Simulation summary

When OsOBr<sub>2</sub> (Immm) is calculated with rVV10, the density of states within about 0.2 eV of the Fermi energy is 0.240 states/eV per atom and the mean magnitude of the group velocity on the Fermi surface is 7.544 10⁵ m/s.